Calculated properties

When the rubidium plutonium ruthenium oxide Rb2Pu3RuO12 (P2) is calculated with DFT (r2SCAN), the hole effective density of states (Nv) at 300 K is 2.3e+20 cm⁻³, the splitting between the top valence band and the next same-spin band is 0.01 eV and the E_VBM − E_VBM(opposite spin) is 1.19 eV.

We ran r2SCAN+U on KSrMnO4 (P212121) and found that its hole effective density of states (Nv) at 300 K is 1.6e+20 cm⁻³, its splitting between the top valence band and the next same-spin band is 0.00 eV and its E_VBM − E_VBM(opposite spin) is 1.15 eV.

When C10H12N2NiO6S2 (P-1) is calculated with r2SCAN+rVV10, the hole effective density of states (Nv) at 300 K is 1.3e+20 cm⁻³, the splitting between the top valence band and the next same-spin band is 0.29 eV and the E_VBM − E_VBM(opposite spin) is 0.15 eV.

When Sr2DyMoO6 (P21/c) is calculated with r2SCAN+U, the hole effective density of states (Nv) at 300 K is 1.3e+20 cm⁻³, the splitting between the top valence band and the next same-spin band is 0.00 eV and the E_VBM − E_VBM(opposite spin) is 1.85 eV.

We ran r2SCAN+U on the lithium chromium fluoride LiCrF4 (I41md) and found that its hole effective density of states (Nv) at 300 K is 2.6e+21 cm⁻³, its splitting between the top valence band and the next same-spin band is 0.00 eV and its E_VBM − E_VBM(opposite spin) is 1.76 eV.

We ran r2SCAN+U on Pr3Mn2Sb3O14 (R-3m) and found that its hole effective density of states (Nv) at 300 K is 8.1e+20 cm⁻³, its splitting between the top valence band and the next same-spin band is 0.00 eV and its E_VBM − E_VBM(opposite spin) is 0.63 eV.

When CrSbS3 (Pnma) is calculated with r2SCAN+rVV10, the hole effective density of states (Nv) at 300 K is 1.1e+19 cm⁻³, the splitting between the top valence band and the next same-spin band is 0.10 eV and the E_VBM − E_VBM(opposite spin) is 0.42 eV.

When Ce2ThS5 (Pnma) is calculated with DFT (r2SCAN), the hole effective density of states (Nv) at 300 K is 5.9e+20 cm⁻³, the splitting between the top valence band and the next same-spin band is 0.00 eV and the E_VBM − E_VBM(opposite spin) is 1.00 eV.

We ran DFT (r2SCAN) on the cesium rubidium gadolinium fluoride Cs2RbGdF6 (P21/c) and found that its hole effective density of states (Nv) at 300 K is 2.5e+21 cm⁻³, its splitting between the top valence band and the next same-spin band is 0.00 eV and its E_VBM − E_VBM(opposite spin) is 0.85 eV.

When the cobalt chromium sulfide CoCrS3 (P21/m) is calculated with DFT (r2SCAN), the hole effective density of states (Nv) at 300 K is 4.7e+19 cm⁻³, the splitting between the top valence band and the next same-spin band is 0.15 eV and the E_VBM − E_VBM(opposite spin) is 0.31 eV.

We ran DFT (r2SCAN) on the thallium cadmium plutonium oxide Tl4CdPu3O12 (Im-3m) and found that its hole effective density of states (Nv) at 300 K is 4e+19 cm⁻³, its splitting between the top valence band and the next same-spin band is 0.21 eV and its E_VBM − E_VBM(opposite spin) is 0.73 eV.

We ran r2SCAN+rVV10 on C3H7O8Yb (P-1) and found that its hole effective density of states (Nv) at 300 K is 1.7e+21 cm⁻³, its splitting between the top valence band and the next same-spin band is 0.00 eV and its E_VBM − E_VBM(opposite spin) is 0.26 eV.

When Eu(OH)2Cl (P21/m) is calculated with DFT (r2SCAN), the hole effective density of states (Nv) at 300 K is 1.5e+20 cm⁻³, the splitting between the top valence band and the next same-spin band is 0.08 eV and the E_VBM − E_VBM(opposite spin) is 0.18 eV.

When VSe2 (P-6m2) is calculated with r2SCAN+rVV10, the hole effective density of states (Nv) at 300 K is 4.2e+19 cm⁻³, the splitting between the top valence band and the next same-spin band is 0.00 eV and the E_VBM − E_VBM(opposite spin) is 0.03 eV.

When RbNa2Np2O7 (I4/mmm) is calculated with DFT (r2SCAN), the hole effective density of states (Nv) at 300 K is 2.4e+21 cm⁻³, the splitting between the top valence band and the next same-spin band is 0.00 eV and the E_VBM − E_VBM(opposite spin) is 1.19 eV.

When beta-CrAsO4 is calculated with r2SCAN+U, the hole effective density of states (Nv) at 300 K is 1.9e+20 cm⁻³, the splitting between the top valence band and the next same-spin band is 0.00 eV and the E_VBM − E_VBM(opposite spin) is 1.03 eV.